First-principles data

LAK on r²SCAN geometries gives an O atom (bonded to 1 Ga and 2 Zn; 2.97 Å from the defect) at an O vacancy (charge 0; the missing O was bonded to 1 Ga and 3 Zn; nearest metals Zn at 1.6 Å, Ga at 1.7 Å, Zn at 2.3 Å, Zn at 2.5 Å and In at 3.2 Å) in amorphous In-Ga-Zn-O (In:Ga:Zn = 3:2:1) (remark: such values missed their lab check; a learned potential made the glass) a ¹⁷O quadrupolar coupling constant C_Q of 4.34 MHz.
HSE06 on r²SCAN geometries predicts that an O atom (bonded to 1 In, 1 Ga and 2 Zn; 3.93 Å from the defect) at interstitial H (charge -1; as H on metal; nearest metals In at 1.9 Å, In at 2.0 Å, Ga at 3.0 Å, Ga at 3.2 Å and In at 3.4 Å) in amorphous In-Ga-Zn-O (In:Ga:Zn = 2:3:1) (remark: such values missed their lab check; a learned potential made the glass; the structure isn't a minimum in HSE06; usually not the lowest form at this charge) has a ¹⁷O quadrupolar coupling constant C_Q of -3.30 MHz.
HSE06 on r²SCAN geometries predicts that an O atom (bonded to 1 In, 2 Ga and 1 Zn; 2.89 Å from the defect) at an O vacancy (charge 0; the missing O was bonded to 2 Ga; nearest metals Ga at 1.7 Å, Ga at 1.7 Å, Zn at 2.7 Å, Ga at 2.9 Å and Zn at 3.1 Å) in amorphous In-Ga-Zn-O (In:Ga:Zn = 1:4:1) (remark: such values missed their lab check; a learned potential made the glass) has a ¹⁷O quadrupolar coupling constant C_Q of -2.94 MHz.